Calculated properties

crystal  space group  case  method  remark  result
bare Si(111), with adatoms and rest atoms (2×2)  -  surface Si atom (bonded to 2 Si, and to C of the adsorbate; 0.3 Å above the adsorbate-free surface's top heavy atom) beside intact adsorbed pyridine, coverage 0.65 per nm²  r2SCAN ΔSCF on r2SCAN+rVV10 geometries  the real surface's full reconstruction is left out  EB(Si 2p3/2) (adsorbate-free surface E_vac = 0, calibrated to one experimental line) 104.37 eV; silicon 2p3/2 core-electron binding energy shift (ΔCEBE) from the same level in the substrate 0.29 eV; initial-state contribution to the substrate-referenced silicon 2p3/2 binding-energy shift 0.43 eV; final-state relaxation term in BE(Si 2p3/2) − BE(substrate Si 2p3/2) -0.14 eV
interstitial hydrogen near the HfO2/Si(001) heterointerface  -  0.6 Å into amorphous HfO2 from interface 2 (lower Si(001)/HfO2 interface), bonded to 1 O at charge +1 and to 1 Si at charge -1  hybrid DFT (HSE06)  one site in one model; shallow levels aren't counted  most stable defect charge state with the Fermi energy at the top of the silicon valence band 1 e; equilibrium defect charge for the Fermi level at EC of Si -1 e
amorphous InGaZnO4 with a low mass density of 4.75 g cm⁻³  -  mean spectrum of 8 random O atoms, sample 5, generated by quenching, no defect introduced, smeared by 1 eV, energy axis anchored to the peak position measured for ZnO  LAK with a full core hole on r2SCAN geometries  not checked against measurements; a learned potential made the glass  height of the only peak in the O K-edge absorption cross-section 1.08 Mb
a-InZnO (In:Zn = 5:1)  -  O atom (neighbours Zn at 2.06 Å (which has 5 O), In at 2.07 Å (5 O), In at 2.13 Å (5 O), In at 2.52 Å (4 O); 3.06 Å from the defect) at an O vacancy holding one H (charge -1; as H on metal; the missing O was bonded to 4 In; nearest metals In at 1.9 Å, In at 2.0 Å, In at 2.3 Å, In at 2.9 Å and Zn at 3.7 Å)  DFT (r2SCAN)  not checked against measurements; a learned potential made the glass; it may ionize in a larger cell; metals trap two of the electrons, and in HSE06 such forms are almost never as stable as charge +1; without the cell's charged background, about 0.2 eV higher per unit of positive charge; with the core hole its sign may differ  O 1s binding energy shift in the initial-state approximation, relative to the O mean in the pristine film -0.31 eV; initial-state oxygen 1s core-electron binding energy minus that of the same atom without the defect -0.48 eV
the gas-phase dissociation NiH(dmamp)⁻ → Ni(dmamp) + H⁻  -  dmamp: 1-dimethylamino-2-methyl-2-propoxo  ωB97M-V//ωB97X-D3(BJ)  not checked against measurements  ΔE of dissociation at 0 K 2.94 eV
N1 Ti1  Fm-3m, no. 225  ordered substitutional alloy with Ta occupying 1/8 of the Ti sites, neutral Ti7TaN8 cell of symmetry Fm-3m, in tension along [100], other stresses relaxed  RPBE  not checked against measurements; earlier instabilities weren't tested; the pure host has one before its peak; too small to tell from the k-mesh's error  Δσ_ideal/σ_ideal(pure host) -0.6 %
Sr-doped wurtzite Zn0.67Mg0.33O with Sr on 16.7% of cation sites  -  fully relaxed, single Zn24Mg16Sr8O48 SQS  DFT (r2SCAN)  the same calculation in r2SCAN+rVV10 missed its lab check  high-frequency relative permittivity ε∞ perpendicular to c 3.56; high-frequency dielectric constant parallel to the c axis 3.60
a single Pt adatom on one layer of pseudomorphic Cu on Pt(111)  -  -  r2SCAN+rVV10  the program warned about an electronic state; the added element's arrangement is assumed  d(ad–Cu), shortest, most stable site 2.40 Å; had at the global-minimum site (zero at the clean surface's outermost atom) 1.60 Å; q_Bader at the most stable adsorption site -0.52 e; adatom spin moment magnitude (Hirshfeld) at the preferred adsorption site 0.00 μ_B